First-principles data

* a shorted capacitor of polar (Pca21) Hf0.5Zr0.5O2 (001) between Rh(111) electrodes, 8 cation planes thick, ordered alloy, fcc Rh strained to fit the film, abrupt single-domain model, polarization counted from cubic fluorite: LDA on r²SCAN+rVV10 geometries (remark: the same calculation in HSE06 missed its lab check; the electrode is strained by up to 5.4%) hole barrier Φ_h at the interface with positive bound polarization charge 1.57 eV